First-principles data

| crystal | symmetry | functional | result |
|---|---|---|---|
| rock salt HgSe | #225 | mBEEF | density of electronic states g(E) within roughly 0.4 eV on either side of the Fermi level 0.451 states/eV per atom |
| Ag<sub>2</sub>PbSeTe<sub>2</sub> | #36 | PBEsol | density of electronic states g(E) within roughly 0.4 eV on either side of the Fermi level 0.597 states/eV per atom; isotropic shear modulus μ (Hill approximation) 5.58 GPa; Hill Young's modulus E<sub>H</sub> 16.06 GPa; Hill-averaged Poisson ratio 0.440; longitudinal sound velocity v<sub>l</sub> (polycrystalline) 2.800 km/s; transverse elastic wave velocity in the polycrystal 0.917 km/s |
| TaIr<sub>2</sub>Au | #71 | PBEsol | density of electronic states g(E) within roughly 0.4 eV on either side of the Fermi level 0.644 states/eV per atom; highest zone-center phonon frequency of the computed cell 173.5 cm^-1 |
| BaSrLa<sub>2</sub>Zn<sub>4</sub>Si<sub>4</sub> | #12 | r2SCAN+SOC | density of electronic states g(E) within roughly 0.4 eV on either side of the Fermi level 0.398 states/eV per atom |
| Y<sub>3</sub>AgAu<sub>2</sub>Cu<sub>3</sub>In<sub>3</sub> | #44 | SOGGA | density of electronic states g(E) within roughly 0.4 eV on either side of the Fermi level 0.371 states/eV per atom; YAgCuIn–YAuCuIn mixing energy (F-43m endmembers as reference) -0.254 meV atom⁻¹ |
| W<sub>2</sub>V<sub>3</sub>MoCr<sub>2</sub> | #107 | PBEsol | density of electronic states g(E) within roughly 0.4 eV on either side of the Fermi level 0.675 states/eV per atom; isotropic shear modulus μ (Hill approximation) 100.6 GPa; Hill Young's modulus E<sub>H</sub> 267.2 GPa; highest zone-center phonon frequency of the computed cell 336.3 cm^-1; WMo<sub>2</sub>Cr–WV<sub>2</sub>Cr mixing energy (P4mm endmembers as reference) -32.66 meV atom⁻¹; Hill-averaged Poisson ratio 0.328 |
| TaRh<sub>2</sub>Al | #123 | optB88-vdW | density of electronic states g(E) within roughly 0.4 eV on either side of the Fermi level 0.534 states/eV per atom |
| Ti<sub>3</sub>Mo<sub>2</sub>WGe<sub>2</sub>Si | #38 | PBEsol | density of electronic states g(E) within roughly 0.4 eV on either side of the Fermi level 0.767 states/eV per atom; isotropic shear modulus μ (Hill approximation) 83.24 GPa; Hill Young's modulus E<sub>H</sub> 218.2 GPa; highest zone-center phonon frequency of the computed cell 463.5 cm^-1; Ti<sub>3</sub>Mo<sub>3</sub>Ge<sub>2</sub>Si–Ti<sub>3</sub>W<sub>3</sub>Ge<sub>2</sub>Si mixing energy (P-62m endmembers as reference) -1.175 meV atom⁻¹; Hill-averaged Poisson ratio 0.311 |